Computed values

[r2SCAN] cobalt at the Σ5 [001](310) symmetrical tilt grain boundary in fcc iridium, on Ir sites, solute coverage 1.07 atoms/nm² (remark: the solute's site lies off the boundary plane): shortest cobalt-iridium distance = 2.44 Å, Bader charge on the cobalt solute = 0.56 e, extra boundary-normal displacement of the grains compared with the clean boundary (positive = expansion) = -0.03 Å